When rhombohedral Nb2HfUC4 (#160) is calculated with r2SCAN, the calculated band gap is 0.00 eV.
When the (001) face of loellingite iron diarsenide (ISPIN = 1) is calculated with r2SCAN, the surface energy γ is 1.58 J/m2.
We ran r2SCAN on tetragonal Ti2BiO2 (#139) and found that its bulk modulus B0 is 88 GPa.
We ran r2SCAN on MgZnO2 (Pna21) (temperature: 300) and found that its κph ∥ c (300 K, BTE, r2SCAN) is 27.02 W/(m·K) and its lattice thermal conductivity enhancement on isotopic purification at 300 K (r2SCAN) is 5.52 %.